Computed values

At the optB88-vdW//rev-vdW-DF2 level, the dissociation of adsorbed N$_2$H$_4$ into 2 adsorbed NH$_2$ on Ru(0001) with 2.9 preadsorbed CH$_2$CHCH$_2$ per nm² (A = 1.02 nm²) (remark: the same calculation in rev-vdW-DF2 missed its lab check on clean surfaces' barriers; any barrier to entering the layer is left out) shows an energy of the transition state relative to the gas-phase reactant of -0.73 eV.
According to CCSD(T)//ωB97X-D3(BJ), the gas-phase dissociative ionization e⁻ + Ti(NH2)(NMe2) → Ti(NH2) + NMe2⁺ (rearranged) + 2 e⁻ (remark: not checked against measurements; a structure keeps a stray imaginary mode) has a thermochemical threshold energy at 0 K of 9.54 eV.
At the DFT (LDA) level, perovskite BaTiO$_3$ with 2 Ba replaced by Pb in a supercell of 8 formula units (one fully relaxed SQS supercell, Cm symmetry, a$_{pc}$ ≤ b$_{pc}$ ≤ c$_{pc}$) (remark: not checked against measurements; the cell is polar, so this may be a frozen ferroelectric's response; includes local shifts around the defects) shows an ionic polarization from formal charges of 22.7 μC/cm².
At the r2SCAN+rVV10 level, the band of the Ge-H stretch of GeH bonded to three Ge (one mode per cell) beside the reacting site before the step PH3(g) → PH2* + H* (at two bonded surface atoms (bare Ge and bare Ge)) on otherwise hydrogen-covered germanium (110) face (simulation cell of 1.4 nm²) (remark: not checked against measurements) shows an infrared intensity (per cell, field normal to the surface) of 17 km/mol.